| Compound | Case | Method | Remark | Initial-state O 1s binding-energy shift from the perfect crystal (one atom 4.3 Å from the defect's centre) [eV] |
|---|---|---|---|---|
| baddeleyite (ZrO₂) | Al–Ca defect pair (Al_Zr–Ca_Zr), in the q = -3 charge state | r2SCAN | such values missed their lab check | -0.86 |